Calculated properties

When the Au_Zn defect in ZnCdS2 (space group R3m) (on 1 of 7 sublattice sites) is calculated with PBEsol, the lattice constant a is 3.967 Å, the lattice constant c is 19.45 Å, the mean distance from the doped site to its 4 nearest neighbours is 2.470 Å and the change in volume per atom is 0.681 %.
We ran r²SCAN on TiWN2 (space group Imm2) and found that its lattice constant a is 2.848 Å, its lattice constant b is 5.580 Å, its lattice constant c is 4.959 Å, its density is 10.95 g/cm³, its mean distance to the nearest neighbour is 2.135 Å and its mean distance from Ti to its 6 nearest neighbours is 2.164 Å.